formula & space group & case & theory & remark & result & expt. \\
\hline
Pd$_{6}$TiZr$_{2}$Mg$_{3}$ & Immm & - & r2SCAN+SOC & - & density of states within about 0.4 eV of the Fermi energy 0.667 states/eV per atom & - \\
K5CuSbAs & R3m & - & r2SCAN+D3(BJ)+SOC & - & electron effective mass 0.24 m_0 & - \\
PbZnSn2Se4 & Pmmm & - & r²SCAN & - & mean atomic volume 25.6 Å³/atom & - \\
InY$_{3}$N & Pm$\bar{3}$m & - & PET-OMat-S (machine-learned potential) & - & lowest Γ-point phonon frequency excluding acoustic modes (imaginary reported as negative) 110.1 1/cm & - \\
ZrNb2ReS8 & P3m1 & +1.6% biaxial strain in the (0001) plane & r2SCAN+SOC & doubtful: the cells may be in different spin or electronic states, so their differences needn't come from the stated change & net spin moment 0.12 Bohr magnetons per atom & - \\
ZnPt2In & Pmm2 & on the lattice of MgPt2In & PBEsol & - & density of states within about 0.2 eV of the Fermi energy 0.287 states/eV per atom; mean carrier speed at the Fermi energy 10.22 10⁵ m/s & - \\
Ga$_{2}$CuPd$_{4}$Sc & P4/mmm & - & r²SCAN & - & density of states within about 0.2 eV of the Fermi energy 0.454 states/eV per atom & - \\
Cd7Sn3 & C2/m & - & PBEsol & - & density of states within about 0.2 eV of the Fermi energy 0.365 states/eV per atom & - \\
Al$_{2}$AgTi & P4/mmm & - & PBEsol & - & Debye temperature derived from elastic moduli 401.2 K & - \\
ordered ZnS$_{0.25}$Se$_{0.75}$ & P3m1 & -1% biaxial strain in the (0001) plane & PBEsol & - & computed E$_{g}$ (direct) 1.339 eV & - \\
TlGaSSe & C2/m & +1.5% uniaxial strain along [100] & r2SCAN+rVV10 & - & strain energy 0.796 meV/atom; tension-positive uniaxial stress 0.714 GPa & - \\
PtTe$_{2}$ (platinum ditelluride) & P$\bar{3}$m1 & -2.4% biaxial strain in the (0001) plane & r²SCAN & - & a 3.949 Å; average nearest-neighbor distance ⟨d$_{NN}$⟩ 2.683 Å; shortest center-to-vertex distance in the Pt coordination polyhedron 2.683 Å; distance from platinum to the furthest atom in its first coordination sphere 2.683 Å & unstrained PtTe2 (CdI2 type, P-3m1): a = 4.02 Å \\
PbSi$_{7}$ & R3 & - & PBEsol & - & C$_{33}$ 139.1 GPa; C$_{44}$ 51.73 GPa; Poisson's ratio (Voigt–Reuss–Hill average) 0.222; polycrystalline longitudinal elastic wave velocity v$_{l}$ 5.661 km/s; polycrystalline shear wave velocity 3.385 km/s; Debye temperature derived from elastic moduli 413.2 K & - \\
RhLi$_{3}$O$_{4}$ & Cmmm & +2% biaxial strain in the (010) plane & revPBE0 & - & mean atomic volume 9.2 Å³/atom & - \\
Al$_{2}$Pd & Fm$\bar{3}$m & +2.25% shear strain between [110] and [001] & PBEsol & - & lowest Γ-point phonon frequency excluding acoustic modes (imaginary reported as negative) 239.0 1/cm & - \\
Cu$_{7}$Ag & Fm$\bar{3}$m & - & PET-OMat-S (machine-learned potential) & without LO-TO splitting & highest optical phonon frequency at Γ 254 1/cm & - \\
TiHf$_{2}$SiO$_{8}$ & I$\bar{4}$m2 & at 9 GPa & r²SCAN & - & a 6.583 Å; unit-cell parameter c 6.116 Å; density ρ 7.029 g/cm³; average nearest-neighbor distance ⟨d$_{NN}$⟩ 1.760 Å; shortest center-to-vertex distance in the Ti coordination polyhedron 1.770 Å; distance from titanium to the furthest atom in its first coordination sphere 1.770 Å & - \\
Cu2CdSnS2Se2 & C2 & - & HSE06 & - & mean atomic volume 23.1 Å³/atom & - \\
NiNbGe & P6$_{3}$mc & on the lattice of ZrNiGe & HSE06 & - & density of states within about 0.2 eV of the Fermi energy 0.308 states/eV per atom & - \\
PdTiGe & P$\bar{6}$2m & - & LDA & - & density of states within about 0.2 eV of the Fermi energy 0.574 states/eV per atom & - \\
V$_{2}$TaSi$_{6}$ & C222 & - & TPSS & - & density of states within about 0.2 eV of the Fermi energy 0.478 states/eV per atom & - \\
ZnAuZr$_{2}$ & Pmmm & - & HSE06 & - & lowest Γ-point phonon frequency excluding acoustic modes (imaginary reported as negative) 95.99 1/cm & - \\
TiBa$_{2}$OS$_{3}$ & Immm & - & MS-PBEl & - & hole conductivity effective mass (directional harmonic mean) 0.664 m_0 & - \\
AgBS$_{2}$ & C2/c & -2% biaxial strain in the (001) plane & HSE06+D3 & - & lowest Γ-point phonon frequency excluding acoustic modes (imaginary reported as negative) 49.10 1/cm & - \\
Ta3Pt & Pm-3n & - & PET-OMAD-S (machine-learned potential) & - & mean atomic volume 16.9 Å³/atom & - \\
ScBaGeF & P4/nmm & +2% biaxial strain in the (110) plane, other dimensions held & r²SCAN & doubtful & static dielectric constant 20.5 & - \\
Nb (niobium) & Fddd & - & TPSS & - & density of states within about 0.2 eV of the Fermi energy 1.143 states/eV per atom; mean carrier speed at the Fermi energy 5.318 10⁵ m/s & - \\
ordered In$_{0.4}$Ga$_{0.6}$As & I$\bar{4}$m2 & - & r²SCAN & - & a 4.125 Å; unit-cell parameter c 29.34 Å; density ρ 5.411 g/cm³; average nearest-neighbor distance ⟨d$_{NN}$⟩ 2.504 Å & - \\
Ir2RhCu & P4mm & - & PBEsol & - & bulk elastic modulus 288 GPa & - \\
RbK3In4Pb2Sn2 & I4mm & - & HSE06 & doubtful & density of states within about 0.4 eV of the Fermi energy 0.205 states/eV per atom & - \\
MgSn2Te3 & P-3m1 & - & HSE06 & doubtful: it includes the strain energy of another functional's geometry & ΔE$_{f}$ -0.48 eV atom⁻¹ & - \\
SnGe$_{6}$Pb & R3m & - & GAM & - & computed electronic band gap 0.00 eV & - \\